Computed values

r2SCAN predicts that ScFe₈In₄ (I4/mmm, no. 139) has an E_form of 0.04 eV per atom.
r2SCAN predicts that YMn₂GeC (Cmcm, no. 63) has an E_form of -0.45 eV per atom.
PBEsol gives Cu₄O₃ (I4₁/amd, no. 141) an E_form of -0.50 eV per atom.
r2SCAN gives MnIr8 (I4/mmm) an E_form of -0.10 eV per atom.
r2SCAN predicts that ZrTi₂Bi (Cmcm, no. 63) has an E_form of -0.32 eV per atom.
r2SCAN+U gives Ni18MnO20 (I4/mmm) an E_form of -1.28 eV per atom.
r2SCAN predicts that Sr₃RuO₆ (P2₁/c, no. 14) has an E_form of -2.34 eV per atom.
r2SCAN gives Sr₄OCl₆ (P6₃mc, no. 186) an E_form of -2.93 eV per atom.
r2SCAN gives Ti₄Ir₃ (I4/mmm, no. 139) an E_form of -0.83 eV per atom.
r2SCAN+rVV10 gives anti-K2NiF4-type Ba₄As₂O an E_form of -1.80 eV per atom.
optB86b-vdW predicts that Sc₂SnSb (R-3m, no. 166) has an E_form of -0.73 eV per atom.
r2SCAN+rVV10 gives La4As3 (I-43d) an E_form of -1.55 eV per atom.
r2SCAN gives Na₂ZnO₂ (P2₁/c, no. 14) an E_form of -1.56 eV per atom. As measured, Na2ZnO2 (phase not stated) has a formation enthalpy of -188 kcal/mol (298 K).
r2SCAN gives Sr₂CoN₂ (I4/mmm, no. 139) an E_form of -0.69 eV per atom.
r2SCAN gives YZr₃Al₈ (R3m, no. 160) an E_form of -0.58 eV per atom.
r2SCAN predicts that BaAlSi₅O₂N₇ (P1, no. 1) has an E_form of -1.78 eV per atom.
r2SCAN gives SrPd₂Zn₃ (P6/mmm, no. 191) an E_form of -0.56 eV per atom.
r2SCANh gives SrCa₂N₂ (P-3m1, no. 164) an E_form of -0.80 eV per atom.
HSE06 predicts that Mg₂FePtO₆ (R3, no. 146) has an E_form of -1.63 eV per atom.
HSE06 predicts that In₂Cr₃O₈ (C2, no. 5) has an E_form of -1.96 eV per atom.
r2SCAN+rVV10 predicts that Ca₂NdRuO₆ (Pc, no. 7) has an E_form of -2.76 eV per atom.
r2SCAN predicts that PbPo (Fm-3m, no. 225) has an E_form of -0.36 eV per atom.
r2SCAN predicts that MnSn (P6/mmm, no. 191) has an E_form of -0.04 eV per atom.
r2SCAN gives VCoIr (P63/mmc) an E_form of -0.36 eV per atom.